According to r²SCAN+rVV10, Cmcm DyCl3(010) on Fd-3m Si(110) has a work of separation of 0.203 J/m², a shortest distance across of 3.43 Å and an interface dipole of -0.314 eV.

At the r²SCAN+rVV10 level, a two-layer MnSe<sub>2</sub> slab (remark: this method failed a lab check: work of separation) shows a work of separation of 0.304 J/m².

According to r²SCAN+rVV10, Si(110) (Fd-3m) with an InBr(110) (Cmcm) overlayer, fit 2 has a work of separation of 1.24 J/m², a shortest distance across of 2.34 Å and an interface dipole of -0.403 eV.

At the r²SCAN+rVV10 level, R32 Ni3Se2(10-11) on Cmce P(010) (remark: this method failed a lab check: work of separation) shows a work of separation of 0.622 J/m².

At the r²SCAN+rVV10 level, Lu(0001) (P6<sub>3</sub>/mmc) with a Nb(111) (Im-3m) overlayer shows a work of separation of 3.20 J/m², a shortest distance across of 2.73 Å and a contact potential of 0.304 eV.

At the r²SCAN+rVV10 level, HfO<sub>2</sub>(110) (Fm-3m) with a Ti(0001) (P6<sub>3</sub>/mmc) overlayer (remark: this method failed a lab check: work of separation) shows a work of separation of 2.67 J/m².

At the r²SCAN+rVV10 level, BaTiO<sub>3</sub>(100) (P4mm) with a BaMg<sub>2</sub>Bi<sub>2</sub>(0001) (P-3m1) overlayer shows a work of separation of 1.38 J/m², a shortest distance across of 2.04 Å and an interface dipole of -0.446 eV.

According to r²SCAN+rVV10, FeP<sub>2</sub>(001) (Pnnm) with a TiGe<sub>2</sub>(001) (Fddd) overlayer, fit 3 (remark: this method failed a lab check: work of separation) has a work of separation of 2.96 J/m².

According to r²SCAN+rVV10, Mg(0001) (P6<sub>3</sub>/mmc) with a PrMg<sub>2</sub>(111) (Fd-3m) overlayer has a work of separation of 1.56 J/m², a shortest distance across of 3.05 Å and a contact potential of -0.613 eV.

According to r²SCAN+rVV10, Rb<sub>2</sub>HgO<sub>2</sub>(001) (I4/mmm) with an YP(100) (Fm-3m) overlayer (remark: this method failed a lab check: work of separation) has a work of separation of 0.644 J/m².

According to r²SCAN+rVV10, Fm-3m Ir(100) on Pmmm KAuO2(010) (remark: this method failed a lab check: work of separation) has a work of separation of 0.445 J/m².

At the r²SCAN+rVV10 level, LuMg(111) (Pm-3m) with a Bi(0001) (R-3m) overlayer shows a work of separation of 2.22 J/m², a shortest distance across of 2.93 Å and a contact potential of 1.18 eV.